First-principles data

According to PET-OMAD-S (machine-learned potential), Tl2AsBi (#122) has a stiffness matrix element C44 of 17.54 GPa, a Hill-averaged Poisson ratio of 0.353, a vL (polycrystal) of 2.553 km s⁻¹, an isotropic aggregate VS of 1.215 km s⁻¹ and an elastic Debye temperature θD of 124.6 K.